HCOOH* dissociating to HCO* + OH* on Ir(111) carrying 1.9 preadsorbed (EtCp) per square nanometre, 1.61 nm² cell by rev-vdW-DF2 (remark: this method missed its lab check on clean surfaces' barriers) → Ea from the adsorbed reactant 0.31 eV, Ea,rev (from separately adsorbed products) 0.26 eV
reaction Ru(CO)* → Ru* + CO* on Al-terminated RuAl(100) precovered with 16.7 O per nm², 1.07 nm² cell by rev-vdW-DF2 (remark: this method missed its lab check on clean surfaces' barriers; the surface itself rearranges; the layer rearranges into a lower form than its reference; the layer has a lower arrangement that the search missed; counts from the reactant's rearranged layer; the top may be too high, as its layer is in a higher form than the reactant's; only an estimate, as no saddle converged) → Ea from the adsorbed reactant 1.55 eV